rigid-ion Morse (force field) run on TiCa2SiO6 (space group Fm-3m, #225), uniaxial ε_[001] = +2.4%, ε⊥ = 0 finished: E_strain = 4.870 meV per atom, uniaxial stress (tension positive) = 5.967 GPa
PET-OMat-S (machine-learned potential) run on TiZrLi4Si2O10 (space group P4mm, #99), ε_biax = +1.2% in the (001) plane finished: E_strain = 1.795 meV per atom, average in-plane normal stress (+ tensile, − compressive) = 2.197 GPa
rigid-ion Morse (force field) run on Ge3SiO8 (space group P2/m), +1.6% uniaxial strain along [001] finished: E_strain = 2.523 meV per atom, uniaxial stress (tension positive) = 5.491 GPa
PET-MAD-S 1.6 (machine-learned potential) run on Ti4ZnGeC2 (space group P-6m2), +2% biaxial strain in the (10-10) plane, other dimensions held finished: E_strain = 10.48 meV per atom, average in-plane normal stress (+ tensile, − compressive) = 5.791 GPa
DFT (PBE) run on AlGa2SbAs2 (space group P3m1, #156), -2% strain applied along the [11-20] axis finished: E_strain = 2.613 meV per atom, uniaxial stress (tension positive) = -1.738 GPa
DFT (PBEsol) run on CdCa3O4 (space group Cmmm, #65), -1.5% strain applied along the [100] axis finished: E_strain = 1.774 meV per atom, uniaxial stress (tension positive) = -2.664 GPa
DFT (PBE) run on MoW2Si6 (space group C222, #21), +3% strain applied along the [100] axis finished: E_strain = 12.92 meV per atom, uniaxial stress (tension positive) = 9.827 GPa
RPBE run on NiCo3Fe2 (space group Cm, #8), ε_biax = +2.25% in the (100) plane (remark: doubtful: it includes the strain energy of another functional's geometry) finished: E_strain = -1.767 meV per atom